Pt adsorbed on free-standing single-layer GaSe was studied in HSE06 (remark: a charge is only barely stable), where its q at EF = E_VBM + Eg/2 equals 0.00 e, its maximum stable charge state equals 1 e and its lowest stable charge state equals -1 e.
Within rev-vdW-DF2//r2SCAN+rVV10, the ligand transfer F* + Ga(NMe2)3 → NMe2* + GaF(NMe2)2, which hands NMe2 to a top In atom (originally bonded to 3 O and 3 F) on fluorinated bixbyite In₂O₃(111) with 3.4 F/nm² (1.78 nm² cell) (remark: r2SCAN+rVV10 missed its lab check on barriers; a higher saddle may lie on the way; the reagent may bind far more strongly at the surface's O) is found to have an E(TS) − E(adsorbed state) of 2.06 eV.
Within r2SCAN-D4 on a saddle from the learned potential OrbMol-v2, the gas-phase abstraction SiH(N(CH3)2)3 + F → Si(N(CH3)2)3 + HF (remark: not checked against measurements; DFT didn't confirm this saddle) is found to have a ΔEel(TS) vs. isolated reactants for the S = 1/2 path of -7.9 kJ mol⁻¹.
Within r2SCAN on HSE06 geometries, Ir on C's site in C (Fd-3m) (charge 0, spin 1/2, about C3v symmetry, nucleus: Ir with 12 C at 1.84 to 2.58 Å, part of the defect and with the most spin) (remark: transition-metal guests' couplings missed their lab check; the orbital term is left out, and may be large; the isotropic part lacks core polarization; in a test radical the isotropic part was over 25% off the all-electron value) is found to have an anisotropic ¹⁹³Ir hyperfine constant b (A∥ = a + 2b) of 49.2 MHz.
Within PBEsol on r2SCAN geometries, Au_Cu in a-Cu₅₀Zr₅₀ (mean over sites) (remark: not checked against measurements; a learned potential made the glass; sites were chosen for an easy hop of the host's atom) is found to have a binding energy with an adjacent copper vacancy, positive when binding is favorable of 0.20 eV.
An O atom (bonded to Mo) of intact adsorbed MoO2Cl2 on Si₀.₅Ge₀.₅(100)-p(2×2) (clean, asymmetric-dimer model) (coverage 0.82 per nm²) was studied in r2SCAN on r2SCAN+rVV10 geometries (remark: one random arrangement of the alloy; at best metastable, as a reacted form is lower; less sure, as electrons probably drifted into a level that the hole pulls down), where its atoms-in-molecules (AIM) charge on O with the core vacancy present and its charge counted equals -0.51 e and its ΔN_Bader of the adsorbate (core-hole state minus ground state, overestimates charge transfer) equals 0.63.
The reaction Si-O + NH3 → Si-NH2 + H-O of one molecule with one Si-O bond in amorphous Si₃₀B₈O₇₂ (borosilicate glass, 4 B : 15 Si) (at one 1.62 Å bond picked for a low transition state, with the attacked Si bonded to 4 O, and the leaving O to 1 B and 1 Si at an angle of 126° to the bond) was studied in r2SCAN+rVV10 (remark: barely checked against measurements; the glass is a bond-switching model; probably about 0.2 eV too low, to judge by coupled cluster on molecules; the highest of 2 saddles; a higher saddle may lie on the way), where its TS energy (relative to the isolated molecule and bare glass) equals 0.67 eV and its barrier height from the molecule's lowest-energy configuration adjacent to the bond equals 0.94 eV.
Within r²SCAN, a Zn atom (neighbours O at 1.95, 2.01, 2.18 and 2.44 Å; H at 1.63 Å; nearest metal Zn at 2.65 Å; 1.63 Å from the defect) at interstitial H (charge -1; as H on metal; nearest metals Zn at 1.6 Å, Zn at 1.7 Å, In at 2.8 Å, Zn at 2.8 Å and Zn at 3.3 Å) in a-InZnO (In:Zn = 1:2) (remark: not checked against measurements; a learned potential made the glass; usually not the lowest form at this charge; without the cell's charged background, about 0.2 eV higher per unit of positive charge; with the core hole its sign may differ) is found to have an initial-state chemical shift of the Zn 1s binding energy from its mean in the defect-free film of 0.74 eV and an initial-state chemical shift of the Zn 1s XPS binding energy from the same atom's defect-free value of 0.20 eV.
Within r2SCAN+rVV10, a Si atom (in SiH3; bonded to 3 H, and to 2 O of the surface) of the adsorbed product of the step O-H* + SiH3(NSi2H6) → O-SiH3* + disilazane on hydroxylated monoclinic HfO₂(-111) surface (2.3 terminal OH/nm², 2.3 bridging OH/nm²) (coverage 0.76 per nm²) (remark: the product may have lower forms) is found to have a smallest bonded Si–H distance of 1.48 angstrom, a distance from Si to its farthest bonded H neighbor of 1.72 angstrom, a shortest adsorbate–surface Si–O distance of 1.64 angstrom, a distance from Si to the farthest surface O atom bonded to it of 1.71 angstrom and a height h above the top non-H atom of the adsorbate-free slab of 0.2 angstrom.
Within ωB97M-V/SMD//B3LYP-D4, the first intermediate in the aqueous cleavage of the Si-O bond of SiF3-OGa(OH)2(H2O) (a cluster model of a silicate of Ga) by H3PO4 (3 further explicit waters, etchant at 1 mol/L, associative path; at this point: adduct) is found to have a WBI of the Si–O bond to the leaving group of 0.75, a partial charge on the central Si from IAO population analysis of 2.00 e and an IAO-derived partial atomic charge on the O being displaced of -1.01 e.
A Ni-for-Zn substitution in sphalerite (ZnS) (net spin 2 μB at charge 0 and 1 μB at charge -1) was studied in HISS, where its generalised configuration coordinate offset ΔQ between the 0 and -1 charge states equals 1.75 amu^½ Å and its maximum atomic displacement between charge states 0 and -1 equals 0.08 angstrom.
the first transition state for cleavage of the Zr–O bond in the ZrO₂ cluster model Zr(OH)₃-OZr(OH)₃ by HF₂⁻ in aqueous solution (1 further explicit water, etchant at 1 mol/L, a path on which the metal first binds the new group; at this point: Zr-F forms) was studied in ωB97M-V/SMD//B3LYP-D4, where its WBI of the Zr–O bond to the leaving group equals 0.88, its partial charge on the central Zr from IAO population analysis equals 1.79 e, its IAO-derived partial atomic charge on the O being displaced equals -0.84 e and its bond order (Wiberg) of the nascent Zr–F bond equals 0.05.